Computed values

| formula | case | functional | remark | result |
|---|---|---|---|---|
| hydrogenated amorphous silicon carbide (SiC:H) with 42% H (modelled as Si40C44H60) | reaction Si-CH3 + NH3 → Si-NH2 + CH4 of one molecule with one Si-CH3 bond, lowest found in a search over such bonds | r2SCAN on r2SCAN+rVV10 geometries | barely checked against measurements; the glass is a bond-switching model; probably about 0.2 eV too low, to judge by coupled cluster on molecules | energy of the transition state with respect to the separated reactants (free molecule and glass) 2.08 eV |
| OH-terminated amorphous HfO2 (6.7 OH nm⁻²) | reaction HfCl4 → HfCl3* + Cl* at a full inhibitor layer of trimethoxy(propyl)silane (bound by Si(nPr)(OMe)3 + H* → SiC5H13O2* + CH4O; 2.5 per nm²), supercell area of 1.19 nm² | optB88-vdW//r2SCAN+rVV10 | not checked against measurements; from a constrained structure, not a true saddle; one patch of a glass that a learned potential made; the top may be a constrained point on the way into the layer | saddle-point energy relative to the isolated reactants -0.50 eV; transition-state destabilization by the inhibitor (positive if raised), inhibited minus uninhibited surface at their respective best sites 1.51 eV |
| OH-terminated amorphous Ta2O5 (4.7 OH nm⁻²) | reaction [C6H5N]H* + Hf(NMe2)4 → [C6H5N]Hf(NMe2)3* + HNMe2 (Hf(NMe2)4 = tetrakis(dimethylamido)hafnium) at a full inhibitor layer of aniline (bound by aniline + OH* → C6H6N* + H2O; 3.9 per nm²), supercell area of 1.27 nm² | HSE06-D3(BJ)//r2SCAN+rVV10 | not checked against measurements; from a constrained structure, not a true saddle; one patch of a glass that a learned potential made; the slab has a lower form | saddle-point energy relative to the isolated reactants 0.60 eV; transition-state energy relative to the adsorbed state 1.41 eV |
| OH-terminated amorphous Al2O3 (7.2 OH nm⁻²) | reaction O-[C4H12NSi]* + AlMe2(OiPr) → O-AlMe(OiPr)* + [C4H12NSi]Me (AlMe2(OiPr) = isopropoxodimethylaluminium) at a full inhibitor layer of bis(dimethylamino)dimethylsilane (bound by SiMe2(NMe2)2 + H* → SiC4H12N* + C2H7N; 1.8 per nm²), less one molecule per cell,, supercell area of 1.11 nm² | HSE06-D3(BJ)//r2SCAN+rVV10 | not checked against measurements; from a constrained structure, not a true saddle; one patch of a glass that a learned potential made; other bonds change too; the slab has a lower form | saddle-point energy relative to the isolated reactants -0.80 eV; transition-state energy relative to the adsorbed state 1.74 eV |
| amorphous SiO2 with 4.1 OH per nm² | reaction Ru(tmm)(CO)3 → Ru(tmm)(CO)2* + CO (Ru(tmm)(CO)3 = tricarbonyl(trimethylenemethane)ruthenium) at a full inhibitor layer of HCOOH (bound by HCOOH + OH* → CHO2* + H2O; 4.1 per nm²), less one molecule per cell,, 1.45 nm² cell | rev-vdW-DF2//r2SCAN+rVV10 | not checked against measurements; one patch of a glass that a learned potential made; the slab has a lower form | saddle-point energy relative to the isolated reactants 1.43 eV; transition-state energy relative to the adsorbed state 1.89 eV; transition-state destabilization by the inhibitor (positive if raised), inhibited minus uninhibited surface at their respective best sites 0.34 eV; ΔE_r for forming the adsorbed products from the non-interacting reactants 1.28 eV; reaction energy from the separated reactants to the separated products 1.44 eV |
| clean (100) surface of TiN | reaction RuO4 → RuO3* + O* at a full inhibitor layer of butanethiol (bound by BuSH → C4H9S* + ½ H2; 5.6 per nm²), less one molecule per cell,, supercell area of 1.78 nm² | r2SCAN+rVV10 | not checked against measurements; its electronic state is in doubt; the inhibitors move aside, over an unknown barrier; the reference layer relaxed to a lower form; the top may be a constrained point on the way into the layer | saddle-point energy relative to the isolated reactants -0.44 eV; transition-state destabilization by the inhibitor (positive if raised), inhibited minus uninhibited surface at their respective best sites 6.55 eV |
| amorphous silicon oxycarbide with 9% C and no H (modelled as Si42C10O64) | reaction Si-O + NH3 → Si-NH2 + H-O of one molecule with one Si-O bond, at one 1.67 Å bond picked for a low transition state, with the attacked Si bonded to 4 O, and the leaving O to 2 Si at an angle of 158° to the bond | r2SCAN on r2SCAN+rVV10 geometries | barely checked against measurements; the glass is a bond-switching model; probably about 0.2 eV too low, to judge by coupled cluster on molecules | energy of the transition state with respect to the separated reactants (free molecule and glass) -0.21 eV |
| hydrogenated amorphous silicon carbonitride (SiCN:H) with 39% H (modelled as Si36N22C28H54) | reaction Si-H + H2O → Si-OH + H2 of one molecule with one Si-H bond, at one 1.5 Å bond picked as typical, with the attacked Si bonded to 1 H, 1 N and 2 C, and the leaving H to 1 Si | PBE0-D3(BJ) on r2SCAN+rVV10 geometries | barely checked against measurements; the glass is a bond-switching model; probably about 0.2 eV too low, to judge by coupled cluster on molecules | energy of the transition state with respect to the separated reactants (free molecule and glass) 1.58 eV; activation energy relative to the molecule's lowest-energy state next to the bond 2.02 eV |
| β-Si3N4(0001) surface terminated with 6.0 OH nm⁻² and 6.0 NH nm⁻² | reaction O-H* + MoO2Cl2 → O-MoO2Cl* + HCl at a full inhibitor layer of (dimethylamino)trimethylsilane (bound by SiMe3(NMe2) + H* → SiC3H9* + C2H7N; 2.0 per nm²), less one molecule per cell,, supercell area of 1.50 nm² | r2SCAN+rVV10 | not checked against measurements; the slab has a lower form | saddle-point energy relative to the isolated reactants -0.04 eV; transition-state energy relative to the adsorbed state 0.72 eV; ΔE_r for forming the adsorbed products from the non-interacting reactants -0.36 eV; reaction energy from the separated reactants to the separated products -0.07 eV |
| OH-terminated amorphous TiO2 (4.1 OH nm⁻²) | reaction O-H* + TiCl4 → O-TiCl3* + HCl, supercell area of 1.46 nm² | ωB97M-V//r2SCAN+rVV10 | r2SCAN+rVV10 missed its lab check on barriers; a higher saddle may lie on the way; one patch of a glass that a learned potential made | saddle-point energy relative to the isolated reactants -0.98 eV |
| bare Ru(0001) surface | reaction HfCp(NMe2)3 → C11H22HfN3* + H* (by C-H scission; HfCp(NMe2)3 = (cyclopentadienyl)tris(dimethylamido)hafnium) at a full inhibitor layer of acetylacetone (enol) (bound by Hacac → C5H7O2* + ½ H2; 2.5 per nm²), less one molecule per cell,, supercell area of 1.57 nm² | r2SCAN+rVV10 | not checked against measurements | saddle-point energy relative to the isolated reactants -0.55 eV; transition-state energy relative to the adsorbed state 0.66 eV; transition-state destabilization by the inhibitor (positive if raised), inhibited minus uninhibited surface at their respective best sites 2.50 eV; ΔE_r for forming the adsorbed products from the non-interacting reactants -1.19 eV |
| a-SiO2 with OH:Si = 1:6 (Si36O75H6 cell) | reaction Si-O + NH3 → Si-NH2 + H-O of one molecule with one Si-O bond, mean from a sample of 3 typical bonds | r2SCAN+rVV10 | barely checked against measurements; the glass is a bond-switching model; probably about 0.2 eV too low, to judge by coupled cluster on molecules | energy of the transition state with respect to the separated reactants (free molecule and glass) 1.60 eV; activation energy relative to the molecule's lowest-energy state next to the bond 1.94 eV |
| clean TiSi2(001) with the C54 structure | reaction [C4H9O3P]* + Ru(tmm)(CO)3 → [C4H9O3P]Ru(tmm)(CO)2* + CO (Ru(tmm)(CO)3 = tricarbonyl(trimethylenemethane)ruthenium) at a full inhibitor layer of butylphosphonic acid (bound by BuPO3H2 → PC4H10O3* + H*; 3.8 per nm²), supercell area of 1.57 nm² | r2SCAN+rVV10 | not checked against measurements; the slab has a lower form | saddle-point energy relative to the isolated reactants 1.51 eV; transition-state energy relative to the adsorbed state 2.23 eV; ΔE_r for forming the adsorbed products from the non-interacting reactants 1.26 eV; reaction energy from the separated reactants to the separated products 1.09 eV |
| bare CoSi2(111), ending in a Si-Co-Si trilayer | reaction MoO2Cl2 → MoO2Cl* + Cl*, 1.10 nm² cell | r2SCAN+rVV10 | this method missed its lab check on barriers; a higher saddle may lie on the way; other bonds change too | saddle-point energy relative to the isolated reactants -3.29 eV |
| hydroxylated monoclinic ZrO2 (-111) surface with a bridging OH density of 4.5 nm⁻² | reaction O-H* + Ru(EtCp)2 → O-Ru(EtCp)* + EtCpH (Ru(EtCp)2 = bis(ethylcyclopentadienyl)ruthenium) at a full inhibitor layer of butanal (bound by butanal + H* → C4H9O*; 3.0 per nm²), less one molecule per cell,, supercell area of 1.33 nm² | optB88-vdW//r2SCAN+rVV10 | not checked against measurements; an unconfirmed saddle | saddle-point energy relative to the isolated reactants 0.93 eV; transition-state energy relative to the adsorbed state 2.28 eV; transition-state destabilization by the inhibitor (positive if raised), inhibited minus uninhibited surface at their respective best sites 0.40 eV |
| bare Pt(111) surface | reaction Ru(tmm)(CO)3 → Ru(tmm)(CO)2* + CO* (Ru(tmm)(CO)3 = tricarbonyl(trimethylenemethane)ruthenium), supercell area of 1.07 nm² | r2SCAN+rVV10 | this method missed its lab check on barriers; its electronic state is in doubt | saddle-point energy relative to the isolated reactants -3.70 eV |
| wurtzite CoO(0001) with 5.7 bridging OH per nm² (a model of cobalt's native oxide) | reaction [C2H3O2]* + Ru(tmm)(CO)3 → [C2H3O2]Ru(tmm)(CO)2* + CO (Ru(tmm)(CO)3 = tricarbonyl(trimethylenemethane)ruthenium) at a full inhibitor layer of acetic acid (bound by AcOH + OH* → C2H3O2* + H2O; 5.7 per nm²), less one molecule per cell,, 1.40 nm² cell | r2SCAN+rVV10 | not checked against measurements; an unconfirmed saddle | saddle-point energy relative to the isolated reactants 2.16 eV; transition-state energy relative to the adsorbed state 2.88 eV |
| fluorinated wurtzite ZnO(10-10), with 11.9 F per nm² | ligand transfer F* + NbCl5 → Cl* + NbFCl4, which hands Cl to a top Zn atom (originally bonded to 4 F and 1 O), 1.34 nm² cell | HSE06-D3(BJ)//r2SCAN+rVV10 | r2SCAN+rVV10 missed its lab check on barriers; a higher saddle may lie on the way; a lower path may exist; much of the barrier may be the way back from a partly reacted state; the surface is metastable, as it has a lower form | ΔE_TS (relative to the separated reactants) -1.46 eV; barrier for the reverse step, starting from the adsorbed products 0.41 eV; overall activation barrier including product desorption (maximum energy increase from any state to a subsequent one) 1.08 eV |
| bare W(110) surface | reaction Mo(NMe2)4 → Mo(NMe2)3* + NMe2* (Mo(NMe2)4 = tetrakis(dimethylamido)molybdenum) at a full inhibitor layer of (dimethylamino)trimethylsilane (bound by SiMe3(NMe2) → SiC5H14N* + ½ H2; 2.0 per nm²), supercell area of 1.48 nm² | optB88-vdW//r2SCAN+rVV10 | not checked against measurements; the inhibitors move aside, over an unknown barrier | saddle-point energy relative to the isolated reactants 1.63 eV; transition-state energy relative to the adsorbed state 2.44 eV; transition-state destabilization by the inhibitor (positive if raised), inhibited minus uninhibited surface at their respective best sites 5.79 eV |
| amorphous SiBCN with 8% H (modelled as Si28B24N54C8H10) | reaction Si-C + H2O → Si-OH + H-C of one molecule with one Si-C bond, at one 1.81 Å bond picked as typical, with the attacked Si bonded to 2 N and 2 C, and the leaving C to 2 B and 2 Si at angles of 81°, 104° and 132° to the bond | r2SCAN+rVV10 | barely checked against measurements; the glass is a bond-switching model; other bonds change too; this glass's gap and easiest reactions may be those of defects; probably about 0.2 eV too low, to judge by coupled cluster on molecules; the attacked bond doesn't fully break | energy of the transition state with respect to the separated reactants (free molecule and glass) 2.33 eV; activation energy relative to the molecule's lowest-energy state next to the bond 3.07 eV |
| a-Hf2Si2O5N2 | reaction Si-N + H2O → Si-OH + H-N of one molecule with one Si-N bond, single representative site, d(Si–N) = 1.69 Å, attacked Si coordination: 2 O + 2 N, leaving N coordination: 3 Si, ∠Si–N–Si = 120° and 151° to the breaking bond | r2SCAN+rVV10 | barely checked against measurements; a learned potential made the glass; other bonds change too; probably about 0.2 eV too low, to judge by coupled cluster on molecules; the search is unsure in glasses with a metal; the attacked bond doesn't fully break | energy of the transition state with respect to the separated reactants (free molecule and glass) 1.49 eV |
| silicon-rich hydrogenated amorphous silicon nitride (SiN:H) with 13% H (modelled as Si52N56H16) | reaction Si-Si + HF → Si-F + H-Si of one molecule with one Si-Si bond, at one 2.33 Å bond picked as typical, with the attacked Si bonded to 3 N and 1 Si, and the leaving Si to 2 N and 2 Si at angles of 102°, 111° and 134° to the bond | r2SCAN on r2SCAN+rVV10 geometries | barely checked against measurements; the glass is a bond-switching model; other bonds change too; probably about 0.2 eV too low, to judge by coupled cluster on molecules | energy of the transition state with respect to the separated reactants (free molecule and glass) 1.45 eV; activation energy relative to the molecule's lowest-energy state next to the bond 1.75 eV |
| amorphous WO3 with 4.1 × 10¹⁴ OH/cm² (model of W native oxide) | reaction O-H* + Hf(NMe2)4 → O-Hf(NMe2)3* + HNMe2 (Hf(NMe2)4 = tetrakis(dimethylamido)hafnium) at a full inhibitor layer of trimethoxy(propyl)silane (bound by Si(nPr)(OMe)3 + H* → SiC5H13O2* + CH4O; 2.0 per nm²), supercell area of 1.46 nm² | rev-vdW-DF2//r2SCAN+rVV10 | not checked against measurements; from a constrained structure, not a true saddle; one patch of a glass that a learned potential made | saddle-point energy relative to the isolated reactants 0.82 eV; transition-state destabilization by the inhibitor (positive if raised), inhibited minus uninhibited surface at their respective best sites 1.92 eV |
| bare Mo(110) surface | reaction MoCl5 → MoCl4* + Cl* at a full inhibitor layer of diethyl disulfide (bound by Et2S2 → 2 C2H5S*; 2.6 per nm²), less one molecule per cell,, supercell area of 1.54 nm² | rev-vdW-DF2//r2SCAN+rVV10 | not checked against measurements; an unconfirmed saddle; the inhibitors move aside, over an unknown barrier | saddle-point energy relative to the isolated reactants -6.07 eV; transition-state energy relative to the adsorbed state 0.07 eV |
| BSG (Si30B8O72, B:Si = 4:15) | reaction B-O + HF → B-F + H-O of one molecule with one B-O bond, lowest-lying among such bonds considered | r2SCAN+rVV10 | barely checked against measurements; the glass is a bond-switching model; probably about 0.2 eV too low, to judge by coupled cluster on molecules | energy of the transition state with respect to the separated reactants (free molecule and glass) 0.29 eV |
| bare Cu(111) surface | reaction Hf(NMe2)4 → Hf(NMe2)3* + NMe2* (Hf(NMe2)4 = tetrakis(dimethylamido)hafnium) at a full inhibitor layer of butylphosphonic acid (bound by BuPO3H2 → PC4H10O3* + ½ H2; 5.4 per nm²), less one molecule per cell,, supercell area of 1.48 nm² | r2SCAN+rVV10 | not checked against measurements; a surface atom is drawn up, over an unknown barrier; from a constrained structure, not a true saddle; the inhibitors move aside, over an unknown barrier; the reference layer relaxed to a lower form | saddle-point energy relative to the isolated reactants 3.25 eV; transition-state energy relative to the adsorbed state 3.80 eV |